Computed values

oxygen vacancy with 2 incorporated hydrogen atoms near the interface of amorphous HfO2 on amorphous In3GaZn2O8, at a depth of 0.0 Å in amorphous HfO2 from interface 2 / TASK (remark: one site in one model; shallow levels aren't counted; the passivant doesn't stay bonded at the defect; a nearby site is lower; a lower state of another sort isn't counted; includes a wider rearrangement of the stack) / stable charge with the Fermi level at the VBM of amorphous In3GaZn2O8 4 e / stable charge with the Fermi level at the CBM of amorphous In3GaZn2O8 2 e